Computed values

According to r²SCAN+rVV10, a free-standing (001) film of 4 cation layers cut from tetragonal (P42/nmc) Hf0.5Zr0.5O2 (indexed on a 3.6 × 3.6 × 5.2 Å cell, Hf and Zr in alternate planes, with 2 × (O replaced by 2 F) on each face per 26 Å² cell) (remark: not checked against measurements; the film left that phase as it relaxed, and what it became depends on the search) has an excess normal force per unit width per face along the 5.06 Å cell edge (positive in tension) of -0.73 N/m, a half the slab's total excess 2D stress perpendicular to the 5.06 Å lattice vector (tensile positive) of -6.21 N/m and a magnitude of the excess shear force per unit length per face along the 5.06 Å cell edge of 0.24 N/m.
At the r²SCAN+rVV10 level, a free-standing (101) film of 8 cation layers cut from polar orthorhombic (Pca21) ZrO2 (polar axis c, with 1 × (3 O replaced by 2 N) on each face per 37 Å² cell, faces named by its polarization as cut) (remark: not checked against measurements; the film left that phase as it relaxed, and what it became depends on the search) shows an excess normal force per unit width per face along the 5.06 Å cell edge (positive in tension) of -3.61 N/m, a half the slab's total excess 2D stress perpendicular to the 5.06 Å lattice vector (tensile positive) of 6.85 N/m and a magnitude of the excess shear force per unit length per face along the 5.06 Å cell edge of 0.01 N/m.